Crystal; Case; Functional; Remark; Result
amorphous indium zinc oxide with an atomic In:Zn ratio of 2:1; "O atom (bonded to 3 In and 1 Zn; 3.14 Å from the defect) at two interstitial H from a split H2 (charge 0; as one H on metal and a hydroxyl; the metals nearest to either H are Zn at 1.6 Å, Zn at 2.4 Å, In at 2.5 Å, Zn at 2.6 Å and In at 2.7 Å)"; DFT-r2SCAN; "such values missed their lab check; a learned potential made the glass"; "¹⁷O quadrupolar coupling constant C_Q 0.79 MHz; electric field gradient asymmetry parameter 0.38"
a-SiO2 (4.1 OH/nm²); "Si atom (in C2H5OSi; bonded to O, and to 3 O of the surface) of the adsorbed product of the step O-H* + (O)2Si(OEt)2* → (O)3Si(OEt)* + EtOH (earlier: Si(OEt)4 binds at O-H and loses OEt as EtOH, then the grafted group loses OEt as EtOH to another O-H), coverage 0.69 per nm²"; PBEsol ΔSCF on r2SCAN+rVV10 geometries; "its lab check passed, but had no case like this; one small patch, and a learned potential made the glass; the surface is metastable, as it has a lower form; the product may have lower forms"; "binding energy E_b of the silicon 2p3/2 level with respect to the vacuum level of the surface without adsorbates (calibrated to one measured line) 108.54 eV; Si 2p3/2 binding energy shift relative to the substrate peak -0.05 eV"
rutile GeO2; Hg-on-Ge substitution (Hg(Ge)), charge -1, spin 1/2, about D2h symmetry, nucleus: Ge with 6 O at 1.86 to 1.91 Å, 5.77 Å from the atom with the most spin, mean of 2 alike; PBEsol on HSE06 geometries; -; Voronoi spin population of the atom 0.000 electrons
reaction between surface-bound Al(CH3) and H that leaves Al and CH4 adsorbed on the (100) plane of rhodium; -; r2SCAN+rVV10//rev-vdW-DF2; the same calculation in rev-vdW-DF2 missed its lab check; activation energy relative to the separately adsorbed reactants 1.48 eV
first intermediate in the aqueous cleavage of the Si-N bond of Si(NHSiH3)2(NH2)-NH2 (a cluster model of silicon nitride) by two HF; "3 further explicit waters, etchant at 1 mol/L, its parts already together, associative path; at this point: adduct"; B3LYP-D4/C-PCM; -; "Si-N bond distance (bond to the leaving group) 2.009 Å; d(Si–F) of the new bond 1.730 Å; angle between the newly formed bond and the leaving-group bond 178 deg"
an O vacancy in amorphous In-Sn-Zn oxide (In:Sn:Zn = 3:1:2); mean over sites; DFT-HSE06; "a learned potential made the glass; not checked against measurements"; smallest single-jump barrier for the vacancy to move, charge +2 0.66 eV
substrate-free brookite-type TiO2 film ((210) orientation, 4 cation layers); indexed on a 9.2 × 5.4 × 5.1 Å cell, with 4 H2O taken up on each face per 73 Å² cell; r2SCAN on r2SCAN+rVV10 geometries; "not checked against measurements; sensitive to the arrangement of H"; magnitude of the vacuum-level step across the film 0.38 eV
film of SiO2 on (110) Si0.75Ge0.25 fully strained to Si; "Si atom (bonded to 1 H at 1.51 Å, 1 O at 1.72 Å and 3 Si at 2.36 to 2.45 Å; bonded to the added H; 0.4 Å into the Si0.75Ge0.25 from the interface) at interstitial H (charge -1; 0.1 Å into the Si0.75Ge0.25 from the interface) in a stack"; HSE06 ΔSCF; "atoms' shifts narrowly missed their lab check; one small model of the interface; the frozen core made Si's shifts 12% too large in test molecules"; Si 2p binding energy shift with respect to the same atom without the defect -0.91 eV
interstitial O near the interface of amorphous HfO2 on amorphous In2O3; 6.9 Å into the amorphous In2O3 from interface 1, bonded to 2 O at charge +2, bonded to 4 In at charge -2; DFT-HSE06; "one site in one model; a metastable level; the glass itself may hold the carrier; its depth differs with its charge; this method missed its lab check; includes rebonding"; mass-weighted atomic displacement on charge capture or emission, ΔQ (+2/+1) 12.9 amu^½ Å
Co(CH2CHCH2)(CO)3* + H* → Co(CO)3* + CH3CHCH2* step on the (110) surface of CoSi2 with mixed Co/Si termination; -; harmonic transition-state theory on rev-vdW-DF2; "this method missed its lab check on barriers; an adsorbed state has a lower form, perhaps behind a barrier; the path may rise further; only an estimate, as no saddle converged"; "log10 of the forward rate coefficient in s⁻¹ per surface site at 200 °C, for unit coverages of the reactants 8.8; log10 of the forward rate coefficient in s⁻¹ per surface site at 300 °C, for unit coverages of the reactants 9.3; log10 of the forward rate coefficient in s⁻¹ per surface site at 400 °C, for unit coverages of the reactants 9.7"
elementary step AlH(CH3)2* → AlH(CH3)* + CH3* on the Al/Ir termination of IrAl(110) in the presence of 15.6 preadsorbed Ir atoms/nm²; 1.02 nm² cell; rev-vdW-DF2; "this method missed its lab check on clean surfaces' barriers; a bond is so stretched that an adsorbate may be little more than its pieces; a pose with a barely broken bond is lower; an adsorbed state may be short-lived; it may split as it lands; further bonds break past the saddle"; activation energy from the adsorbed reactant 0.39 eV
macedonite (PbTiO3); K interstitial (K(i)), in the growth that favours it most, with chemical potentials relative to the elements of -1.68 eV for K; r2SCAN with HSE06 band edges; "a lower state may be missing; not checked against measurements"; "defect formation energy ΔH_D,q (q = +1, E_F = E_V) 2.62 eV; defect formation energy at mid-gap 4.15 eV"